First-principles data

When Cd2Mg4S5Se (space group P3m1) is calculated with PBE0, the calculated energy gap is 2.98 eV.
When SnSeO (space group P3₁, trigonal) is calculated with DFT (r2SCAN), the hole effective mass mh* harmonically averaged over directions is 1.368 m0, the Hill-averaged shear modulus GH is 10.85 GPa, the Hill-averaged Young's modulus is 28.06 GPa, the C11 is 30.51 GPa and the C12 is 15.89 GPa.
When C₇H₉N (space group C2/c, monoclinic) (at p = 3 GPa) is calculated with HSE06+D3, the calculated energy gap is 4.44 eV.
When MoW₄TaAs₆ (space group P3m1, trigonal) (uniaxial strain ∥ [0001]: -0.8%) is calculated with SevenNet-0 (machine-learned potential), the V/N is 18.1 Å^3/atom.
When InAg₂Sc₃ (space group P4/mmm, tetragonal) is calculated with BEEF-vdW, the E_f is -0.29 eV/atom.
We ran hybrid DFT (HSE06) on Ag4Au4Al (space group Cm) and found that its density of states within about 0.2 eV of the Fermi energy is 0.241 states/eV per atom.
We ran HSE06+D3(BJ) on C₁₃H₁₀N₄S₅ (space group C2, monoclinic) and found that its calculated energy gap is 1.20 eV.
We ran DFT (r2SCAN) on Pb₃Sn₂Si₃ (space group Amm2, orthorhombic) (-1.5% isotropic strain within the (001) plane) and found that its lattice constant a is 4.312 Å, its cell length b is 8.818 Å, its unit-cell parameter c is 12.94 Å, its mass per unit volume is 6.365 g cm⁻³, its average nearest-neighbor distance ⟨dNN⟩ is 2.669 Å and its min. Pb–1NN distance is 2.642 Å.